First-principles data

gas-phase reaction NiCl2(tmeda) → NiCl2 + tmeda, tmeda: tetramethylethylenediamine; PBE0-D3(BJ); d$_{reactant}$(Ni-N), leaving ligand 2.087 Å; overall Wiberg-Mayer bond order between the leaving ligand and the rest of the complex 0.55; Σq_Bader over the atoms of the leaving ligand, reactant state 0.27 e; electronic bond dissociation energy without fragment relaxation 301 kJ mol⁻¹
gas-phase reaction Ni(guan)2 → Ni(guan) + guan, guan: N,N'-diisopropyl-2-dimethylamidoguanidinato; PBE0-D3(BJ) (remark: a ground state's spin is unsure); d$_{reactant}$(Ni-N), leaving ligand 1.934 Å; overall Wiberg-Mayer bond order between the leaving ligand and the rest of the complex 0.80; Σq_Bader over the atoms of the leaving ligand, reactant state -0.49 e; electronic bond dissociation energy without fragment relaxation 459 kJ mol⁻¹
gas-phase reaction Ni(CO)3(NH3) → Ni(CO)3 + NH3; PBE0-D3(BJ); d$_{reactant}$(Ni-N), leaving ligand 2.103 Å; overall Wiberg-Mayer bond order between the leaving ligand and the rest of the complex 0.18; relaxed stretching force constant of the bond being broken 81 N/m; Σq_Bader over the atoms of the leaving ligand, reactant state 0.12 e; electronic bond dissociation energy without fragment relaxation 96 kJ mol⁻¹
gas-phase reaction NiCl2(NH3) → NiCl2 + NH3; PBE0-D3(BJ); d$_{reactant}$(Ni-N), leaving ligand 2.024 Å; overall Wiberg-Mayer bond order between the leaving ligand and the rest of the complex 0.34; relaxed stretching force constant of the bond being broken 130 N/m; Σq_Bader over the atoms of the leaving ligand, reactant state 0.16 e; electronic bond dissociation energy without fragment relaxation 139 kJ mol⁻¹